{"formula": "Ag₂HSeI", "sg": "#11", "xc": "DFT (PBEsol)", "hole effective mass (harmonic mean over directions) [m_e]": 0.291, "G_H [GPa]": 7.92, "Young's modulus E in the Hill approximation [GPa]": 20.84, "Poisson's ratio (Voigt–Reuss–Hill average)": 0.316, "isotropic aggregate V_P [km s⁻¹]": 2.216}
{"formula": "ZrTiPtS₆ (zirconium titanium platinum sulfide)", "sg": "#156", "xc": "r2SCAN+D3(BJ)", "hole effective mass (harmonic mean over directions) [m_e]": 1.256}
{"formula": "Mg3AsBr3", "sg": "Pm", "xc": "r2SCAN+D3(BJ)", "remark": "doubtful", "hole effective mass (harmonic mean over directions) [m_e]": 0.562}
{"formula": "Ba₂ZrPbO₆ (barium zirconium lead oxide)", "sg": "#225", "xc": "TM", "remark": "doubtful", "hole effective mass (harmonic mean over directions) [m_e]": 1.293}
{"formula": "In₄Ca₂S₇O", "sg": "#160", "xc": "r2SCAN+D3(BJ)-ATM", "remark": "doubtful", "hole effective mass (harmonic mean over directions) [m_e]": 0.904}
{"formula": "CaCdAl8O14", "sg": "C2", "xc": "r2SCAN meta-GGA", "remark": "doubtful", "hole effective mass (harmonic mean over directions) [m_e]": 1.622}
{"formula": "Ba₂SbNbO₆", "sg": "#12", "xc": "AM05", "remark": "doubtful", "hole effective mass (harmonic mean over directions) [m_e]": 0.301}
{"formula": "Cd₂Mg₂STe₃", "sg": "#25", "xc": "r2SCAN meta-GGA", "hole effective mass (harmonic mean over directions) [m_e]": 0.577}